{"formula": "tetragonal HfTe", "sg": "#129", "case": "under biaxial strain of +3.6% in the (001) plane", "xc": "HSE06+D3(BJ)", "remark": "doubtful: it relaxed to a cell whose proportions differ from the given one's by over 8%", "calculated bandgap [eV]": 0.0}
{"formula": "rhombohedral LaCuO3", "sg": "#167", "case": "under biaxial strain of +0.5% in the (0001) plane", "xc": "HSE", "calculated bandgap [eV]": 0.0}
{"formula": "tetragonal HfIrSb", "sg": "#131", "xc": "r²SCAN+SOC", "calculated bandgap [eV]": 0.0}
{"formula": "tetragonal FeGa5", "sg": "#140", "xc": "HSE12", "calculated bandgap [eV]": 0.0}